Simulation summary

| compound | method | remark | Al interstitial(cy) migration barrier along [10-1-1] [eV] |
|---|---|---|---|
| Al grain-boundary diffusion in the (10-12)[1-210] symmetric tilt GB of HCP Ru | RPBE | the same calculation in r2SCAN missed its lab check; may depend on the cell's width | 1.45 |